According to HSE06, the point defect P_O in alpha-aluminum oxide (overall spin moment 0 μB when the defect charge is +7, 1 μB when it is +6) (remark: it has rearranged away from the named sites; one charge is never the lowest (negative U); the same atoms are lower as another defect; an unsure charge correction; from an extrapolated curve; such barriers missed their lab check, and real ones can be far lower) has a classical electron capture barrier at charge +7 from the configuration coordinate diagram of 2.22 eV. At the HSE06-D3(BJ)//r2SCAN+rVV10 with a ωB97M-V cluster correction level, the etch step (*O)SiF3 + HF(g) + HF(g) → *OH + HF(g) + SiF4(g) (HF breaking the last Si-O back bond, with a second HF as the proton's relay; once the site has reacted with 1 HF) on α-quartz SiO2(0001) with a surface F density of 9.7 nm⁻² (periodic slab with a lateral area of 1.44 nm²) (remark: not checked against measurements; a lower adsorbed state, with the proton already passed, may exist) shows an E_coads (both molecules before reaction, negative when bound) of -0.53 eV. At the HISS + one-dimensional multiphonon theory with HSE06 coupling level, K on Zn's site in wurtzite ZnO [P63mc] (net spin 1 μB at charge 0 and 0 μB at charge -1) (remark: such values missed their lab check badly, and real capture can be far faster) shows a σ_n(T = 300 K) for direct multiphonon capture of an electron at a defect of charge 0 of 2.2e-21 cm². At the CCSD(T)//ωB97X-D3(BJ) level, the reaction HfHCl(g) → HfCl(g) + H(g) (remark: not checked against measurements) shows a bond dissociation energy at 0 K of 2.81 eV. At the r2SCAN+rVV10 level, As on S's site in free-standing monolayer 2H-MoS2 (remark: not checked against measurements) shows an E_form of the neutral defect relative to elemental solid As and α-S of 2.25 eV. According to rev-vdW-DF2//r2SCAN+rVV10, the reaction In(py)* + pyridine(g) → In(py)2* (py = pyridine) at a top In atom (originally bonded to 6 F) on InF3(01-12) (lateral cell area of 1.17 nm²) (remark: not checked against measurements; a state may be metastable; crowded by its periodic images) has a reaction energy of the ligand's uptake of -0.79 eV. At the LAK + Boltzmann transport with a constant mean free path level, YAu2 [I4/mmm, #139] (r2SCAN-optimized geometry) (remark: the same calculation in r2SCAN missed its lab check; the mean Hall coefficient's sign depends on the scattering that is assumed) shows an ordinary low-field Hall coefficient R_H for B ∥ a at 295 K (negative for electrons) of -1.53 ×10⁻¹⁰ m³/C, a low-field ordinary R_H (295 K, H ∥ c) of 1.92 ×10⁻¹⁰ m³/C and an orientation-averaged normal Hall coefficient at 295 K (low field, negative for n-type conduction) of -0.378 ×10⁻¹⁰ m³/C. According to PBEsol, adsorbed atomic F on the (0001) surface of Ru (ruthenium) [P63/mmc, #194] (F in a mid-terrace hcp site, bound to 3 terrace Ru atoms, one F per 8.1 Å of step, close-packed A step (square microfacet), unreconstructed vicinal (01-19) surface, alternating A and B steps, mean terrace width 10.5 Å) has a vertical distance above the unrelaxed terrace plane of 1.58 Å and a nearest F–Ru separation of 2.20 Å. According to RPBE-D3//r2SCAN+rVV10, acetic acid adsorbed on bare monoclinic HfO2(001) (coverage 0.95 per nm², reacted: split into C2H3O (on Hf and O) and OH (on Hf), 1 C-O bond opened) (remark: the surface is metastable, as it has a lower form; other products may be lower) has a reactive adsorption energy relative to the gas-phase molecule (negative = exothermic) of -2.60 eV. According to PBEsol on r2SCAN+rVV10 geometries, a freestanding (110) film of cubic-phase CeO2 (fluorite, space group Fm-3m) with a thickness of 8 cation layers (with 4 adsorbed HF per face in a 42 Å² surface unit cell) (remark: not checked against measurements) has an E_surf (mean of both faces, relative to the crystal and free HF at 0 K) of -0.92 J/m2, an energy relative to the bulk cubic (fluorite, Fm-3m) phase and free HF at 0 K of -297.2 meV per cation and an adsorption energy per HF relative to the bare film (negative if favorable) of -1.344 eV. At the rev-vdW-DF2 level, an ordered monolayer of the thiol C7H8S (R-SH → RS* + ½ H2, R = benzyl) on pristine W(110) (Γ = 4.04 molecules nm⁻², 2/cell) shows a mean number of surface anchoring bonds of 3.5 per molecule and a mean bond length between adsorbate S and surface W of 2.59 Å. According to B3LYP-D4/C-PCM with 12 explicit outer waters, [Pt(NH3)2(OH)(H2O)]⁺ dissolved in water (singlet square-planar complex) has a d_av(Pt–N_ammine) of 2.043 Å, a mean bond length ⟨Pt–OH⟩ of 2.053 Å, a Pt–water bond distance (avg.) of 2.092 Å, a number of H-bonds donated by the solute to the outer waters of 8 and a hydrogen-bond number N_HB (donor: outer waters, acceptor: solute) of 3. According to transition-state theory on rev-vdW-DF2//r2SCAN+rVV10, the reaction O-H* + Ru(tmm)(CO)3 → O-Ru(CO)3(tmm·H)* (Ru(tmm)(CO)3 = tricarbonyl(trimethylenemethane)ruthenium) at a full inhibitor layer of butanethiol (bound by BuSH + OH* → C4H9S* + H2O; 5.2 per nm²), less one molecule per cell, on amorphous InGaZnO4 with 6.9 OH per nm² (1.16 nm² cell, gas at 10 Pa) (remark: not checked against measurements; a higher saddle may lie on the way; from a constrained structure, not a true saddle; one patch of a glass that a learned potential made; the slab has a lower form; with estimated vibrations) has a log10[k(250 °C)/s⁻¹] for the adsorbed precursor state reacting of -16.8. At the RPBE on r2SCAN geometries level, Hf on Rh's site at the intrinsic stacking fault on (111) in Rh (rhodium metal) [Fm-3m, #225] (remark: not checked against measurements) shows a ΔE_seg (site adjacent to the fault plane, nearest position, negative = segregation favored) of -0.170 eV. At the CCSD(T)//ωB97X-D3(BJ) level, the reaction Se(CF3)Cl(g) → SeCl(g) + CF3(g) (remark: not checked against measurements) shows a bond dissociation energy at 0 K of 2.53 eV. At the LDA level, Mg-substituted wurtzite AlN, 6.25% on cation sites, with 2.08% of N sites vacant to compensate (unstressed single-domain crystal, disorder represented by a single Al45Mg3N47 quasirandom cell) (remark: the same calculation in r2SCAN+rVV10 missed its lab check) shows a piezoelectric charge coefficient (d33) of 7.4 pm/V, a piezoelectric charge coefficient (d31) of -2.9 pm/V, a piezoelectric charge coefficient (d15) of -3.6 pm/V and a d33,f (clamped film, along c) of 5.43 pm/V. According to optB88-vdW//rev-vdW-DF2, adsorbed Nb(CH3)3Cl2 on Si-terminated NbSi2(10-12) (remark: the same calculation in rev-vdW-DF2 missed its lab check) has an adsorption energy E_ads (negative = bound) of -1.56 eV and a formation energy w.r.t. Nb(s) + CH4(g) + HCl(g) + H2(g) of -0.56 eV. According to RPBE//rev-vdW-DF2, *Ti(N(CH3)2)2Cl2 + *Al(C2H5)2 → *Ti(N(CH3)2)2Cl + *Al(C2H5)2Cl on Al3Ti(110) (Al-terminated) has an activation barrier with respect to the separately adsorbed reactants of 0.74 eV. At the r2SCAN level, Li and Sc co-doped wurtzite ZnO (25% and 25% of cation sites, respectively) (fully relaxed, single Zn24Li12Sc12O48 SQS) (remark: not checked against measurements) shows a lattice constant a of 3.382 Å and a unit-cell edge c of 4.746 Å. At the r2SCAN+rVV10//rev-vdW-DF2 level, the conversion of adsorbed Mo(OH)Cl4 and adsorbed hydrogen into adsorbed MoCl4 and adsorbed H2O on Mo(111) (remark: this method puts whole depositions too far uphill) shows a reaction energy with each species adsorbed separately of 1.43 eV. At the HSE06 on r2SCAN geometries level, the recoil ejection of S from the surface of monolayer WS2 (kick 25° from the outward normal at a random open azimuth to the S atom, which has 3 S-W bonds to the surface and is outermost, 1.39 nm² cell at 0 K) (remark: not checked against measurements) shows a frozen-geometry removal energy E_rem of neutral S of 6.37 eV. According to r2SCAN ΔSCF on HSE06 geometries, an O atom (bonded to 1 H at 0.97 Å and 2 Si at 1.75 to 1.86 Å; bonded to the added H; 1.0 Å into the amorphous SiO2 from the interface) at interstitial H (charge +1; 1.2 Å into the amorphous SiO2 from the interface) in a stack of (111)Si/SiO2 structure (remark: atoms' shifts narrowly missed their lab check; one small model of the interface; a lower structure may be missing) has an O 1s BE shift (reference: mean peak position inside the amorphous SiO2, defect absent) of 2.42 eV. At the rev-vdW-DF2 level, CCHCHCHCHC* dissociation to CCHCHCHCC* + H* on O/Ir(111) with 5.8 O atoms/nm² (simulation cell of 1.03 nm² in the surface plane) (remark: this method missed its lab check on clean surfaces' barriers; the barrier may be too high, as the path starts above the reactants' lowest state) shows a transition-state energy relative to the adsorbed reactant of 1.75 eV, a reverse barrier height, E_b,rev, from products at infinite separation on the surface of 1.35 eV and a transition-state energy relative to that on the clean surface, both referenced to the gas phase of 1.31 eV. According to RPBE//rev-vdW-DF2, the elementary step SiH4(ads) + Cl(ads) → SiH3(ads) + HCl(ads) on the Si-terminated (10-12) surface of TaSi2 (remark: not checked against measurements) has a reaction energy with each species adsorbed separately of 0.74 eV. At the PBEsol ΔSCF on HSE06+D3(BJ) geometries level, an O atom (bonded to 2 Hf at 1.98 to 2.01 Å with an angle of 104°; 5.5 Å into the amorphous HfO2 from the interface) in a stack of 1L WSe2 covered by amorphous HfO2 (remark: atoms' shifts narrowly missed their lab check; one small model of the interface) shows an O 1s core-level shift with respect to the mean binding energy in the a-HfO2 interior of -0.55 eV, an initial-state (IS) term of the O 1s core-level shift (CLS) with the mean line inside the amorphous HfO2 taken as zero of -0.46 eV and a final-state contribution to the O 1s core-level shift relative to the mean line inside the amorphous HfO2 of -0.09 eV. According to ωB97X-D3(BJ), the gas-phase oxidative addition Cu(hfac) + SiH4 → CuH(SiH3)(hfac) (hfac: hexafluoroacetylacetonate) has a Hirshfeld stockholder charge of the first reactant's copper atom of 0.47 e, an internuclear distance of the reacting Si–H bond in the second reactant of 1.48 Å, a Mayer bond order of the reacting Si-H bond in the second reactant of 0.96 and a Hirshfeld charge of the silicon atom in the second reactant of 0.29 e. At the r2SCAN+rVV10 level, one H2O molecule in Si28B24N54C8H10 model of amorphous SiBCN with 8 at.% hydrogen (lowest-energy site in one cell, centered 1.9 Å from the nearest atom of the pristine glass, shortest contact O–B 1.61 Å) (remark: not checked against measurements; the glass is a bond-switching model; for the intact gas, which may also react with the glass) shows a binding energy of the dissolved species in the host (free gas as zero, negative if bound) of -1.10 eV and a solution-energy zero-point correction ΔE_ZPE of 0.14 eV. At the scalar-relativistic Hartree-Fock level, the B + Se system (two neutral atoms in free space) (lowest state found, referenced to the free atoms) (remark: not checked against measurements) shows a pair potential V(r) at r = 0.35 Å of 1022.3 eV, a pair potential V(r) at r = 0.4 Å of 731.0 eV, a pair potential V(r) at r = 0.45 Å of 525.2 eV, a pair potential V(r) at r = 0.5 Å of 383.8 eV, a pair potential V(r) at r = 0.6 Å of 217.5 eV and a pair potential V(r) at r = 0.7 Å of 132.5 eV. According to r2SCAN+rVV10, a freestanding Hf0.5Zr0.5O2 membrane with (001) faces and 6 cation layers, derived from the polar oIII polymorph (Pca2_1) (polar axis c, Hf and Zr in alternate planes, 1×2 cell, with 2 × (OH⁻ added on the positive face and H⁺ added on the negative face), doped with 2 La for Hf and 1 O vacancy per 53 Å² cell, dopants in the middle layers) (remark: not checked against measurements; the doped film is only metastable) has an effective coordination number averaged over La sites of 7.05, an avg. bond length (La) of 2.413 Å, a ⟨q_Bader⟩ of La of 2.16 e, a shortest La–La distance of 5.16 Å, a smallest separation between lanthanum and a vacant oxygen site of 1.99 Å and an average change in bond vectors far from the dopants of 0.10 Å. According to r2SCAN ΔSCF on HSE06 geometries, a Si atom (bonded to 3 C at 1.88 to 1.89 Å; 0.0 Å from the defect's centre; 0.8 Å into the 4H-SiC from the interface at the Si face (0001) of 4H-SiC) at a Si dangling bond (backed by three C) (charge 0; spin moment 1 μB; 0.8 Å into the 4H-SiC from the interface at the Si face (0001) of 4H-SiC) in a stack of SiO2/4H-SiC (polar faces, model 2) (remark: atoms' shifts narrowly missed their lab check; one small model of the interface; the mean of any spin-split line; the frozen core made Si's shifts 12% too large in test molecules) has a Si 2p CLS vs. the mean BE inside defect-free 4H-SiC of -0.25 eV. According to r2SCAN, Mo on Ti's site in TiB2 [P6/mmm] (rich limits set by the pure elements or spontaneous vacancies, ignoring other compounds) (remark: not checked against measurements; may not be converged with the cell's size) has a heat of solution of bulk molybdenum at the Ti-rich limit of 2.02 eV and a heat of solution of bulk molybdenum at the B-rich limit of -1.34 eV. According to r2SCAN + Boltzmann transport with a constant mean free path, CaZn2Al2 [I4/mmm] (r2SCAN structure) (remark: this method missed its lab check) has a 295 K Hall concentration (unsigned, from the mean Hall coefficient) of 3.88 ×10²² cm⁻³ and a μ_Hall/ℓ (T = 295 K, MFP ℓ in nm) of 1.37 cm²/Vs.